Compound & System & Functional & Remark & Result \\
\hline
MoF6 adsorbed on amorphous Al2O3 with 7.2 F per nm² & coverage 0.90 per nm², intact & HSE06-D3//r2SCAN+rVV10 & not checked against measurements; one small patch, and a learned potential made the glass; the surface is metastable, as it has a lower form; at best metastable, as a reacted form is lower in r2SCAN+rVV10 & adsorption energy E$_{ads}$ (negative = exothermic) -0.73 eV \\
acetylacetone (enol) adsorbed on amorphous SiO2 with 4.1 OH per nm² & molecular adsorption, coverage 0.69 nm⁻² & RPA@PBEsol//r2SCAN+rVV10 & the same calculation in CCSD(T)-corrected RPA+rSE missed its lab check; one small patch, and a learned potential made the glass; the surface is metastable, as it has a lower form & adsorption energy E$_{ads}$ (negative = exothermic) -0.91 eV \\
2,2,6,6-tetramethyl-3,5-heptanedione (enol) adsorbed on Si(100)-(2×1), with one Cl on each dimer atom & molecular adsorption, coverage 0.42 nm⁻² & ωB97M-V//r2SCAN+rVV10 & not checked against measurements & adsorption energy E$_{ads}$ (negative = exothermic) -0.62 eV \\
CH$_4$ on amorphous HfO$_2$ with 6.7 OH/nm² & molecular adsorption, coverage 0.84 nm⁻² & r2SCAN+rVV10 & not checked against measurements; one small patch, and a learned potential made the glass & adsorption energy E$_{ads}$ (negative = exothermic) -0.29 eV \\
atomic Br on Br-precovered Mo(110) (3.6 Br/nm²) & cell cross-section 1.12 nm^2 & optB88-vdW//rev-vdW-DF2 & the same calculation in rev-vdW-DF2 missed its lab check on clean surfaces & E$_{ads}$ (negative if bound) -3.84 eV; weakening of adsorption relative to the clean surface (positive if weaker) 0.18 eV \\